First-principles data

At the r2SCAN with HSE06 band edges level, substitutional bismuth in elemental silicon-I (remark: a further charge may be stable; this method missed its lab check) shows a highest stable charge of 1 e and a lowest stable charge of 0.00 e.
At the r2SCAN with HSE06 band edges level, a boron interstitial in cubic scandium(III) oxide (remark: a lower state may be missing) shows a highest stable charge of 3 e and a lowest stable charge of -1 e.
At the DD-RSH-CAM level, a titanium substitutional on gallium in zinc-blende gallium monoarsenide (F-43m, No. 216) (remark: this method missed its lab check) shows a highest stable charge of 1 e and a lowest stable charge of -1 e.
At the hybrid DFT (HSE06) level, Ce on Al's site in wurtzite AlN (P63mc) (remark: not checked against measurements) shows a highest stable charge of 1 e and a lowest stable charge of 0.00 e.
According to hybrid DFT (HSE06), a chromium interstitial in sinoite (disilicon dinitride oxide) (remark: a lower state may be missing; a further charge may be stable; this method missed its lab check) has a highest stable charge of 2 e and a lowest stable charge of -3 e.
According to r2SCAN with HSE06 band edges, a hydrogen interstitial in WO3 (tungstic oxide) (P21/c, No. 14) (remark: a lower state may be missing) has a highest stable charge of 1 e and a lowest stable charge of 0.00 e.
At the DD-RSH-CAM level, a zinc interstitial in α-quartz germanium oxide (P3121, No. 152) (remark: a further charge may be stable; a lower state may be missing; this method missed its lab check) shows a highest stable charge of 2 e and a lowest stable charge of 0.00 e.
At the r2SCAN with HSE06 band edges level, a hafnium substitutional on gallium in monoclinic gallia (4i Wyckoff site, 6 O neighbours, mean distance 2.00 Å) (remark: a further charge may be stable; this method missed its lab check) shows a highest stable charge of 1 e and a lowest stable charge of 0.00 e.
At the r2SCAN with HSE06 band edges level, a nitrogen substitutional on silicon in β-moly disilicide (remark: a further charge may be stable; this method missed its lab check) shows a highest stable charge of 0.00 e.
According to hybrid DFT (HSE06), a hydrogen interstitial in tetragonal barium titanium oxide (remark: the perfect host is probably unstable at 0 K; a lower state may be missing) has a highest stable charge of 1 e and a lowest stable charge of 0.00 e.
According to r2SCAN with HSE06 band edges, a germanium substitutional on selenium in zinc-blende ZnSe (F-43m, No. 216) has a highest stable charge of 2 e and a lowest stable charge of -2 e.
At the r2SCAN with HSE06 band edges level, a titanium substitutional on boron in Al7BN8 (Cm, No. 8) (ordered phase of the alloy) (remark: this method missed its lab check) shows a highest stable charge of 1 e and a lowest stable charge of -1 e.
According to DD-RSH-CAM, an arsenic substitutional on gallium in gallium(III) antimonide-I (remark: a further charge may be stable; a charge may not be stable) has a highest stable charge of 2 e.
According to DD-RSH-CAM, a gallium substitutional on carbon in 4H-carborundum (substitutional site 2b, coordination number 4 with Si ligands, mean bond length at the site 1.88 Å) (remark: a charge may not be stable; this method missed its lab check) has a highest stable charge of 3 e.
At the hybrid DFT (HSE06) level, Se on O's site in monoclinic HfO2 (P21/c) (on the 4e site with 3 Hf + 1 O neighbours at a mean 2.19 Å) (remark: a further charge may be stable) shows a highest stable charge of 6 e.
According to DD-RSH-CAM, a strontium substitutional on titanium in rutile titanium(IV) oxide (P42/mnm, No. 136) (remark: a further charge may be stable) has a highest stable charge of 0.00 e and a lowest stable charge of -2 e.